## amorphous indium gallium zinc oxide with an atomic ratio of In:Ga:Zn = 3:1:2, O atom (of a hydroxyl; neighbours Zn at 1.94 Å (which has 4 O), In at 2.13 Å (4 O); H at 1.023 Å; 1.02 Å from the defect) at interstitial H (charge -1; as a hydroxyl; nearest metals Zn at 2.5 Å, Ga at 2.6 Å, Zn at 2.6 Å, Zn at 2.6 Å and In at 2.7 Å)
DFT-r2SCAN results
remark: not checked against measurements; a learned potential made the glass; it may ionize in a larger cell; metals trap two of the electrons, and in HSE06 such forms are almost never as stable as charge +1; includes a lasting rearrangement of the glass; without the cell's charged background, about 0.2 eV higher per unit of positive charge; with the core hole its sign may differ
initial-state O 1s binding-energy shift (relative to its element's mean in the defect-free film): 0.10 eV
initial-state O 1s binding-energy shift (relative to the same atom without the defect): -0.50 eV

## an extra Zn atom in amorphous Al3O3N, Fermi level at mid-gap
r2SCAN+rVV10 on r2SCAN geometries results
remark: not checked against measurements; a learned potential made the glass
most stable charge state: 2 e